Calculated properties

r²SCAN+D3(BJ)-ATM gives C$_{6}$H$_{16}$B$_{2}$Cl$_{4}$N$_{2}$ (P$\bar{1}$) (+4.5% biaxial strain in the (001) plane) a CBM effective mass of 1.16 m_0.
PBEsol gives Ta$_{4}$Pt$_{5}$ (I4/mmm) a DOS within ~0.2 eV of E$_{F}$ of 0.937 states/eV per atom.